DFT results

- Co3Pd5 (space group Pmm2): DFT-HSE06 (remark: doubtful: the cell isn't fully relaxed) density of states within about 0.2 eV of the Fermi level 0.380 states/eV per atom, spin polarisation near the Fermi level -31.26 %, largest spin moment on one atom 2.425 μB
- Ni4Rh (space group I4/mmm), +1% equibiaxial strain in (001): DFT-r2SCAN density of states within about 0.2 eV of the Fermi level 1.152 states/eV per atom, spin polarisation near the Fermi level -70.22 %, largest spin moment on one atom 0.877 μB, orbital moment of the most magnetic element 0.061 μB, energy relative to the unstrained cell 2.125 meV/atom, mean in-plane stress, positive in tension 2.691 GPa
- Co4Mo5Nb (space group P4/mmm): DFT-PBEsol (remark: doubtful: the cells may be in different spin or electronic states, so their differences needn't come from the stated change) density of states within about 0.2 eV of the Fermi level 1.265 states/eV per atom, spin polarisation near the Fermi level -5.40 %
- CaSSeY (space group P4mm): HISS density of states within about 0.2 eV of the Fermi level 0.245 states/eV per atom
- GeNbZr (space group P4/nmm): DFT-r2SCAN density of states within about 0.2 eV of the Fermi level 0.377 states/eV per atom
- Cd2IrO4 (space group P2/m), constrained to the Mn2IrO4 lattice: DFT-r2SCAN density of states within about 0.2 eV of the Fermi level 0.406 states/eV per atom, spin polarisation near the Fermi level -90.21 %, shear modulus (Hill average) 43.46 GPa, Young's modulus (Hill average) 122.4 GPa, largest spin moment on one atom 0.400 μB, Poisson's ratio (Hill average) 0.408
- Cl5Lu2O2 (space group Cmmm): TASK density of states within about 0.2 eV of the Fermi level 1.506 states/eV per atom
- Si4Zr5 (space group R-3m), +0.75% equibiaxial strain in (0001): WC density of states within about 0.2 eV of the Fermi level 0.358 states/eV per atom
- Cd2Fe3Ti (space group P4/mmm), constrained to the TiFe3Al2 lattice: DFT-r2SCAN (remark: doubtful) density of states within about 0.2 eV of the Fermi level 0.591 states/eV per atom, spin polarisation near the Fermi level -31.28 %, largest spin moment on one atom 2.629 μB
- B4Ti3V (space group Cm), under uniaxial strain of +0.75% in the [100] direction: LAK density of states within about 0.2 eV of the Fermi level 0.430 states/eV per atom
- Pd2Ti (space group I4/mmm), under uniaxial strain of -1.5% in the [100] direction: DFT-PBEsol density of states within about 0.2 eV of the Fermi level 0.655 states/eV per atom, mean Fermi velocity 3.399 10⁵ m/s, energy relative to the unstrained cell -2.211 meV/atom, uniaxial stress, positive in tension 2.024 GPa
- Cd2LaRh (space group Cmcm): DFT-r2SCAN density of states within about 0.2 eV of the Fermi level 0.535 states/eV per atom